DFT results

Formula; Case; Theory; Remark; Result
Cl2 adsorbed on GaN(0001), with OH on three in four of the top Ga atoms and H2O on the rest; coverage 0.95 per nm², intact; r2SCAN+rVV10; "the slab has an unscreened polarization field; the surface is metastable, as it has a lower form"; "surface distortion energy 0.19 eV; adsorbate deformation energy 0.06 eV; interaction energy between the deformed adsorbate and the deformed surface -0.68 eV; non-local van der Waals contribution to the adsorption energy -0.17 eV; ΔZPE of adsorption 0.02 eV; highest harmonic vibrational frequency of the adsorbate 427 cm^-1"
GaEt3 adsorbed on θ-TaN(0001), with a full layer of NH in the places of the next N; coverage 1.12 per nm², intact; r2SCAN+rVV10; an idealized termination; "surface distortion energy 0.01 eV; adsorbate deformation energy 0.02 eV; interaction energy between the deformed adsorbate and the deformed surface -0.87 eV; non-local van der Waals contribution to the adsorption energy -0.62 eV"
SiMe2(NMe2)2 adsorbed on fluorinated bixbyite In2O3(111), with 3.4 bridging F per nm²; coverage 0.56 per nm², intact; r2SCAN+rVV10; a bond of the surface opens; "surface distortion energy 0.52 eV; adsorbate deformation energy 0.77 eV; interaction energy between the deformed adsorbate and the deformed surface -2.82 eV; non-local van der Waals contribution to the adsorption energy -0.80 eV"